Calculated properties

formula & symmetry & case & functional & cell length a [Å] & b [Å] & unit-cell parameter c [Å] & density [g/cm³] & average distance from each atom to its closest neighbor [Å] & shortest center-to-vertex distance in the La coordination polyhedron [Å] \\
\hline
La$_{6}$Sb$_{3}$Se$_{2}$S & C2/m & under uniaxial strain of -1.5% in the [010] direction & r2SCAN & 14.15 & 6.234 & 8.952 & 6.153 & 3.108 & 3.092 \\